Simulation summary

| compound | symmetry | case | theory | remark | result |
|---|---|---|---|---|---|
| one Ag atom on free-standing monolayer 1T-ZrS2 with one S vacancy in the upper face | - | - | HSE06+rVV10 on r²SCAN+rVV10 geometries | the same calculation in r2SCAN+rVV10 missed its lab check | binding energy (at its deepest site, against the free atom, positive if bound) 2.80 eV; energy relative to the free atom (at the transition state for passing through) 0.14 eV; energy relative to an adatom on the pristine sheet (at its deepest site) -1.24 eV; energy relative to an adatom on the pristine sheet (at the transition state for passing through) 1.70 eV |
| Sc adatom on free-standing graphene with a tetravacancy (one C and its three nearest neighbours removed) | - | - | r²SCAN+rVV10 | this method missed its lab check | binding energy (at its deepest site, against the free atom, positive if bound) 5.70 eV; energy relative to the free atom (at the transition state for passing through) -4.55 eV; energy relative to bulk Sc (at its deepest site) -1.50 eV; energy relative to bulk Sc (at the transition state for passing through) -0.35 eV; energy relative to an adatom on the pristine sheet (at its deepest site) -4.14 eV; energy relative to an adatom on the pristine sheet (at the transition state for passing through) -2.99 eV |
| one Ni atom on free-standing monolayer 1T-PtSe2 with one Pt vacancy | - | - | r²SCAN+rVV10 | this method missed its lab check; a much deeper state that heals the lattice may be missing; a lower state that displaces an atom of the sheet isn't counted | binding energy (at its deepest site, against the free atom, positive if bound) 4.90 eV; energy relative to bulk Ni (at its deepest site) -0.05 eV |
| one Ca atom on free-standing monolayer 1H-MoS2 with a vacancy of one Mo and all its six S neighbours | - | - | rev-vdW-DF2 on r²SCAN+rVV10 geometries | the same calculation in r2SCAN+rVV10 missed its lab check; the empty opening is metastable | binding energy (at its deepest site, against the free atom, positive if bound) 5.11 eV; energy relative to the free atom (at the transition state for passing through) -4.45 eV; energy relative to an adatom on the pristine sheet (at its deepest site) -3.76 eV; energy relative to an adatom on the pristine sheet (at the transition state for passing through) -3.09 eV |
| copper | No. 225 | B-O interstitial pair, 108-site supercell, 2.81 Å apart, sharing 2 host neighbours, B beside 6 Cu, O beside 6 Cu | r²SCAN | not checked against measurements; the lone B has another site of nearly the same energy | binding energy (positive if they attract) -0.118 eV |
| aluminium | No. 225 | Cu-F complex (substitutional Cu and off-center substitutional F on two Al sites), 108-site supercell, 4.51 Å apart, on lattice sites 4.88 Å apart, sharing 1 host neighbour, F beside 3 Al | r²SCAN | this method missed its lab check on indium's pairs in Cu and Ag; may include binding to the vacancy beside F; may not be converged with the k-mesh | binding energy (positive if they attract) 0.034 eV |
| one Cl atom on suspended graphene with a hexagonal hexavacancy whose 6 edge carbons are substituted with N | - | - | r²SCAN+rVV10 | barely checked against measurements | binding energy (at its deepest site, against the free atom, positive if bound) 0.59 eV; energy relative to ½ Cl2 (at its deepest site) 0.70 eV |
| one Ta atom on a free-standing 1H-MoS$_{2}$ monolayer with a top-bottom S vacancy pair at the closest possible separation | - | - | rev-vdW-DF2 on r²SCAN+rVV10 geometries | the same calculation in r2SCAN+rVV10 missed its lab check | binding energy (at its deepest site, against the free atom, positive if bound) 6.42 eV; energy relative to the free atom (at the transition state for passing through) -2.82 eV; energy relative to an adatom on the pristine sheet (at its deepest site) -3.26 eV; energy relative to an adatom on the pristine sheet (at the transition state for passing through) 0.35 eV |
| single K adatom on a free-standing h-BN monolayer containing a single N vacancy | - | - | HSE06+rVV10 on r²SCAN+rVV10 geometries | the same calculation in r2SCAN+rVV10 missed its lab check | binding energy (at its deepest site, against the free atom, positive if bound) 1.16 eV; energy relative to the free atom (at the transition state for passing through) 6.56 eV; energy relative to an adatom on the pristine sheet (at its deepest site) -0.97 eV; energy relative to an adatom on the pristine sheet (at the transition state for passing through) 6.75 eV |
| one Re atom on free-standing monolayer h-BN with a single N vacancy | - | - | rev-vdW-DF2 on r²SCAN+rVV10 geometries | the same calculation in r2SCAN+rVV10 missed its lab check; a second code binds it more weakly | binding energy (at its deepest site, against the free atom, positive if bound) 5.57 eV; energy relative to the free atom (at the transition state for passing through) -1.88 eV |
| one Ta atom on free-standing pristine monolayer 1H-MoSe2 | - | - | rev-vdW-DF2 on r²SCAN+rVV10 geometries | the same calculation in r2SCAN+rVV10 missed its lab check; a lower state that displaces an atom of the sheet isn't counted | binding energy (at its deepest site, against the free atom, positive if bound) 4.04 eV |
| Cd adatom on free-standing graphene with a 21.8° tilt grain boundary of pentagon-heptagon pairs | - | - | r²SCAN+rVV10 | this method missed its lab check | binding energy (at its deepest site, against the free atom, positive if bound) 0.18 eV; energy relative to the free atom (at the transition state for passing through) 9.52 eV; energy relative to bulk Cd (at its deepest site) 1.15 eV; energy relative to bulk Cd (at the transition state for passing through) 10.85 eV; energy relative to an adatom on the pristine sheet (at its deepest site) 0.00 eV; energy relative to an adatom on the pristine sheet (at the transition state for passing through) 9.70 eV |
| one cobalt atom on an unsupported 1T-SnS$_{2}$ monolayer with two sulfur vacancies, one on each side, at the closest possible distance | - | - | HSE06+rVV10 on r²SCAN+rVV10 geometries | the same calculation in r2SCAN+rVV10 missed its lab check | binding energy (at its deepest site, against the free atom, positive if bound) 3.44 eV; energy relative to the free atom (at the transition state for passing through) -2.18 eV; energy relative to an adatom on the pristine sheet (at its deepest site) -0.51 eV; energy relative to an adatom on the pristine sheet (at the transition state for passing through) 0.74 eV |
| one Mo atom on free-standing monolayer 1H-MoS2 with a 21.8° tilt boundary of pentagons and heptagons, with Mo-Mo bonds | - | - | rev-vdW-DF2 on r²SCAN+rVV10 geometries | the same calculation in r2SCAN+rVV10 missed its lab check | binding energy (at its deepest site, against the free atom, positive if bound) 5.47 eV; energy relative to the free atom (at the transition state for passing through) -4.95 eV; energy relative to an adatom on the pristine sheet (at its deepest site) -3.76 eV; energy relative to an adatom on the pristine sheet (at the transition state for passing through) -3.24 eV |
| W adatom on free-standing 1L 1H-TaS$_{2}$ with one top-face S atom exchanged for O | - | - | rev-vdW-DF2 | the same calculation in r2SCAN+rVV10 missed its lab check | binding energy (at its deepest site, against the free atom, positive if bound) 7.46 eV; energy relative to the free atom (at the transition state for passing through) -4.44 eV; energy relative to bulk W (at its deepest site) 1.28 eV; energy relative to bulk W (at the transition state for passing through) 4.30 eV; energy relative to an adatom on the pristine sheet (at its deepest site) -1.20 eV; energy relative to an adatom on the pristine sheet (at the transition state for passing through) 1.83 eV |
| one Fe adatom on unsupported graphene with a hexagonal hexavacancy, one whole carbon ring taken out | - | - | r²SCAN+rVV10 | this method missed its lab check | binding energy (at its deepest site, against the free atom, positive if bound) 6.18 eV; energy relative to bulk Fe (at its deepest site) -1.29 eV; energy relative to an adatom on the pristine sheet (at its deepest site) -5.52 eV |
| Li (single atom) / free-standing 1L h-BN with divacancy | - | - | rev-vdW-DF2 on r²SCAN+rVV10 geometries | the same calculation in r2SCAN+rVV10 missed its lab check | binding energy (at its deepest site, against the free atom, positive if bound) 4.66 eV; energy relative to the free atom (at the transition state for passing through) -4.16 eV; energy relative to an adatom on the pristine sheet (at its deepest site) -4.48 eV; energy relative to an adatom on the pristine sheet (at the transition state for passing through) -3.98 eV |
| one Rh adatom on unsupported graphene with a hexagonal hexavacancy, one whole carbon ring taken out | - | - | HSE06+rVV10 on r²SCAN+rVV10 geometries | the same calculation in r2SCAN+rVV10 missed its lab check | binding energy (at its deepest site, against the free atom, positive if bound) 6.98 eV; energy relative to an adatom on the pristine sheet (at its deepest site) -5.71 eV |
| one Br atom on suspended graphene with a hexagonal hexavacancy whose 6 edge carbons are substituted with O | - | - | rev-vdW-DF2 on r²SCAN+rVV10 geometries | barely checked against measurements | binding energy (at its deepest site, against the free atom, positive if bound) 1.01 eV; energy relative to ½ Br2 (at its deepest site) 0.23 eV |
| one Ni atom on free-standing pristine graphene, at 2% biaxial tension | - | - | rev-vdW-DF2 on r²SCAN+rVV10 geometries | the same calculation in r2SCAN+rVV10 missed its lab check | binding energy (at its deepest site, against the free atom, positive if bound) 1.72 eV; energy relative to the free atom (at the transition state for passing through) 5.30 eV |
| one Nb atom on a free-standing 1H-WS$_{2}$ sheet with a WS3 vacancy complex cut from the top side, three S neighbours of the missing W being absent | - | - | HSE06+rVV10 on r²SCAN+rVV10 geometries | the same calculation in r2SCAN+rVV10 missed its lab check | binding energy (at its deepest site, against the free atom, positive if bound) 9.05 eV; energy relative to the free atom (at the transition state for passing through) -8.25 eV; energy relative to an adatom on the pristine sheet (at its deepest site) -6.94 eV; energy relative to an adatom on the pristine sheet (at the transition state for passing through) -6.15 eV |
| CuAl2 | I4/mcm | Ti-C pair (Ti on Al's site and interstitial C), θ phase structure, 96-site supercell, 4.03 Å apart, sharing no host neighbours, C beside 4 Al | r²SCAN | not checked against measurements; the interaction reaches far, so further shells and periodic images may matter | binding energy (positive if they attract) -0.281 eV |
| one W atom on free-standing monolayer 1H-MoSe2 with one Se vacancy in the upper face | - | - | HSE06+rVV10 on r²SCAN+rVV10 geometries | the same calculation in r2SCAN+rVV10 missed its lab check; a lower state that displaces an atom of the sheet isn't counted | binding energy (at its deepest site, against the free atom, positive if bound) 5.38 eV; energy relative to an adatom on the pristine sheet (at its deepest site) -3.81 eV |
| Ir | Fm-3m | H-O pair (interstitial H and O off-centre on a vacant Ir site), 108-site supercell, 2.13 Å apart, sharing no host neighbours, H beside 2 Ir, O beside 3 Ir | RPBE on rescaled r²SCAN geometries | not checked against measurements; may include binding to the vacancy beside O | binding energy (positive if they attract) 0.694 eV |
| one Au atom on free-standing monolayer 1H-NbS2 with two S vacancies, one in each face and as close as they can be | - | - | RPBE on rev-vdW-DF2 geometries | the same calculation in r2SCAN+rVV10 missed its lab check | binding energy (at its deepest site, against the free atom, positive if bound) 3.04 eV; energy relative to the free atom (at the transition state for passing through) -1.45 eV; energy relative to an adatom on the pristine sheet (at its deepest site) -1.90 eV; energy relative to an adatom on the pristine sheet (at the transition state for passing through) -0.32 eV |
| one Cr atom on free-standing nanoporous graphene with a pore made by removing one carbon hexagon, its 6 rim atoms replaced by O | - | - | rev-vdW-DF2 on r²SCAN+rVV10 geometries | the same calculation in r2SCAN+rVV10 missed its lab check | binding energy (at its deepest site, against the free atom, positive if bound) 1.41 eV; energy relative to an adatom on the pristine sheet (at its deepest site) -1.00 eV |
| one Zn adatom on unsupported graphene with a hexagonal hexavacancy, one whole carbon ring taken out | - | - | rev-vdW-DF2 on r²SCAN+rVV10 geometries | the same calculation in r2SCAN+rVV10 missed its lab check | binding energy (at its deepest site, against the free atom, positive if bound) 3.59 eV; energy relative to an adatom on the pristine sheet (at its deepest site) -3.47 eV |
| single Ni atom on suspended single-layer 1T-ZrS$_{2}$ with one V_S in the top face | - | - | rev-vdW-DF2 on r²SCAN+rVV10 geometries | the same calculation in r2SCAN+rVV10 missed its lab check | binding energy (at its deepest site, against the free atom, positive if bound) 4.91 eV; energy relative to the free atom (at the transition state for passing through) -2.99 eV; energy relative to an adatom on the pristine sheet (at its deepest site) -0.20 eV; energy relative to an adatom on the pristine sheet (at the transition state for passing through) 1.72 eV |
| one chromium atom on an unsupported, defect-free monolayer of 1T-HfSe$_{2}$ | - | - | RPBE on r²SCAN+rVV10 geometries | the same calculation in r2SCAN+rVV10 missed its lab check | binding energy (at its deepest site, against the free atom, positive if bound) 1.89 eV |
| single Ir atom on suspended 1H-MoS$_{2}$ monolayer with a nearest opposite-face pair of S vacancies at 6% biaxial tension | - | - | rev-vdW-DF2 on r²SCAN+rVV10 geometries | the same calculation in r2SCAN+rVV10 missed its lab check | binding energy (at its deepest site, against the free atom, positive if bound) 8.16 eV; energy relative to the free atom (at the transition state for passing through) -7.89 eV |
| single W atom on free-standing monolayer 1H-MoS$_{2}$ with a single Mo vacancy | - | - | r²SCAN+rVV10 | this method missed its lab check | binding energy (at its deepest site, against the free atom, positive if bound) 15.70 eV; energy relative to bulk W (at its deepest site) -7.34 eV; energy relative to an adatom on the pristine sheet (at its deepest site) -13.77 eV |
| single Mn atom on free-standing graphene with a V_C monovacancy, 2% biaxial tensile strain | - | - | HSE06+rVV10 on r²SCAN+rVV10 geometries | the same calculation in r2SCAN+rVV10 missed its lab check | binding energy (at its deepest site, against the free atom, positive if bound) 5.71 eV; energy relative to the free atom (at the transition state for passing through) -3.59 eV |